Compound & Symmetry & System & Theory & Remark & Magnetic moment per atom [μB per atom] & lab value \\
\hline
PtNi3 & C2/m & +1% uniaxial strain along [001] & DFT-PBE & - & 0.60 & unstrained Ni0.75Pt0.25 (alloy): saturation moment per atom 0.44 μB \\
MnTe & Cmc2$_1$ & +1.5% [010] uniaxial strain & DFT-PBEsol & - & 0.00 & - \\
MoZrTiS$_6$ & - & freestanding sheet & PW91 & - & 0.19 & - \\
Ti3TaCo8 & R3m & - & revPBE & - & 0.16 & - \\
rock-salt CrN & - & - & DFT-PBEsol & not the ground state & 0.93 & - \\
CrHI & P63/mmc & - & DFT-PBE & - & 1.33 & - \\
RuHfSr2O6 & P4/mmm & - & DFT (LDA) & - & 0.00 & - \\
TiNbO$_4$ & Pca2$_1$ & (100)-plane biaxial strain: -2.4% & DFT-PBE & - & 0.12 & - \\
GdBi$_2$O$_4$I & P4/mmm & under an applied pressure of 4 GPa & DFT-PBEsol & - & 0.88 & - \\
K$_3$FeNi$_2$F$_9$ & P6$_3$/mmc & - & PBE+U & - & 0.00 & - \\
RuFe & Cmmm & - & DFT-PBEsol & - & 1.50 & - \\
VWSSe$_3$ & P3m1 & - & DFT (LDA) & - & 0.00 & - \\